crystal; system; functional; remark; intramolecular Ni–Cl bond length of the adsorbed species [Å]
Ni(tmeda)(C2H4)Cl adsorbed on Al-terminated NiAl(100); tmeda: tetramethylethylenediamine; rev-vdW-DF2; "a bond is so stretched that an adsorbate may be little more than its pieces; some starts fell apart, so it may be short-lived"; 2.40